First-principles data

According to vdW-DF2, B32 LiGa (biaxially strained by -2% in the (001) plane) (remark: without LO-TO splitting) has an ω_max(Γ) of 295 cm^-1.